Calculated properties

When Al₄BN₄P (space group Cm) is calculated with DFT-r2SCAN, the B–neighbour distance averaged over the 3 closest atoms is 1.657 Å and the Al–neighbour distance averaged over the 3 closest atoms is 1.936 Å.